Calculated properties

[r²SCAN] Zr6P2S [C2/m]: single-crystal elastic constant C11 = 156 GPa, single-crystal elastic constant C12 = 117 GPa, single-crystal elastic constant C13 = 88.6 GPa, single-crystal elastic constant C22 = 218 GPa, single-crystal elastic constant C23 = 89.1 GPa, single-crystal elastic constant C33 = 236 GPa
[r²SCAN] ZrMn4Al [F-43m]: B_0 = 51 GPa
[r²SCAN] Cs2RbTlF4 [P2/m]: hole effective mass along b = 1.7 m_e, [10−1] hole mass = 3.0 m_e, [101] hole mass = 9.0 m_e
[r2SCAN+rVV10 shifted to the HSE06 gap] Rb4Sm3BiSe8 [R-3m] (remark: 4f levels left out): threshold energy for direct absorption of 1 per micrometer = 3.05 eV, theoretical absorption onset energy minus bandgap = 0.15 eV, threshold energy for direct absorption of 10 per micrometer = 3.43 eV, direct optical absorption coefficient α at λ = 589 nm = 0.00 per μm, theoretical maximum power conversion efficiency of a 0.5 μm thick solar cell from direct absorption = 3.9 %
[r²SCAN] Mg9GaSn2 [P4/mmm]: Ga-4s N(E_F) per eV per Ga atom = 0.037, Ga-4p N(E_F) per eV per Ga atom = 0.63, Sn-5s N(E_F) per eV per Sn atom = 0.024, Sn-5p N(E_F) per eV per Sn atom = 0.39
[r²SCAN] Nb3Mn8In [Cm]: single-crystal elastic constant C44 = 72.6 GPa, single-crystal elastic constant C55 = 67.7 GPa, single-crystal elastic constant C66 = 87.3 GPa, single-crystal elastic constant C15 = -11.7 GPa, single-crystal elastic constant C25 = 3.2 GPa, single-crystal elastic constant C35 = 6.6 GPa
[r2SCAN+U] Ca2TaVO6 [P-1]: magnitude of the Ta quadrupole coupling constant = 569 MHz, Ta NQR frequency ν_NQR (highest line) = 121 MHz, electric field gradient V_zz at V = -8.62 ×10²¹ V/m², η_Q(V) = 0.08, magnitude of the V quadrupole coupling constant = 10.8 MHz, V NQR frequency ν_NQR (highest line) = 2.32 MHz
[r²SCAN] strontium tantalum oxynitride [Cc]: single-crystal elastic constant C44 = 112 GPa, single-crystal elastic constant C55 = 110 GPa, single-crystal elastic constant C66 = 116 GPa, single-crystal elastic constant C15 = 8.2 GPa, single-crystal elastic constant C25 = 1.0 GPa, single-crystal elastic constant C35 = 3.9 GPa
[r²SCAN] Mg2CoNi2Zn5 [P4/mbm]: electric field gradient V_zz at Mg = -2.34 ×10²¹ V/m², η_Q(Mg) = 0.64, magnitude of the Mg quadrupole coupling constant = 11.3 MHz, Mg NQR frequency ν_NQR (highest line) = 3.16 MHz, electric field gradient V_zz at Co = 3.34 ×10²¹ V/m², η_Q(Co) = 0.25
[r²SCAN] Ru2NbAl [P4/mmm]: magnitude of the Nb quadrupole coupling constant = 25.6 MHz, Nb NQR frequency ν_NQR (highest line) = 4.26 MHz, electric field gradient V_zz at Al = -1.04 ×10²¹ V/m², η_Q(Al) = 0.00, magnitude of the Al quadrupole coupling constant = 3.67 MHz, Al NQR frequency ν_NQR (highest line) = 1.10 MHz
[r²SCAN] Ca8RhIn2 [C2/m]: ρλ figure of merit along the worst transport axis = 42.6 ×10⁻¹⁶ Ω m²
[r2SCAN+rVV10 shifted to the HSE06 gap] C6H4N2O [P21/c]: n_∞ = 1.94, ε_∞ = 3.75, RI at 589 nm = 2.06, static electronic birefringence = 0.565, birefringence (λ = 589 nm) = 0.702, Abbe coefficient = 8.6